First-principles data

At the r²SCAN+U level, monoclinic MnAuO₃ in P2₁/m, #11 shows a Mn spin moment magnitude (with SOC) of 3.29 μB.
According to r²SCAN+U, monoclinic Mn₂NbO₃(PO₄) in Cm, #8 has a maximum integrated spin magnetization within an atomic sphere of 4.13 μB and an altermagnetic stabilisation energy, min E_other − min E_AM of -3.3 meV per magnetic atom.